Calculated properties

| Compound | Space group | Functional | Real part of the relative permittivity at 633 nm | Imaginary relative permittivity (2nk) at 633 nm |
|---|---|---|---|---|
| Sr3Ag4Al2 | C2/m | r2SCAN meta-GGA | -8.5 | 14 |